{"compound": "Ti6NiPt", "space_group": "Pm-3", "method": "PET-OMat-S (machine-learned potential)", "polycrystalline longitudinal sound velocity [km/s]": 5.384, "transverse sound velocity vt of the polycrystalline aggregate [km/s]": 2.682, "Debye temperature ΘD from the average sound velocity [K]": 358.8}
{"compound": "Fe3CoPtNi7", "space_group": "Pmmm", "method": "GGA-PBEsol", "polycrystalline longitudinal sound velocity [km/s]": 6.026, "transverse sound velocity vt of the polycrystalline aggregate [km/s]": 3.296, "Debye temperature ΘD from the average sound velocity [K]": 491.0}